Compound, Space group, Functional, Remark, Average DOS within approximately ±0.2 eV of the Fermi level [states/eV per atom]
FeNiPdPt, #47, GGA-PBE, doubtful, 0.812